compound  method  Ta-Br separation at the saddle point for the dissociating bond [Å]  absolute value of the transition-state imaginary frequency, frozen slab [cm^-1]  transition-state net Bader charge of the adsorbate [e]  zero-point energy contribution to the forward activation barrier [eV]
the reaction Ta(NH3)Br2* → Ta(NH3)Br* + Br* on N-terminated ε-TaN(10-11)  rev-vdW-DF2  3.22  47  0.27  -0.01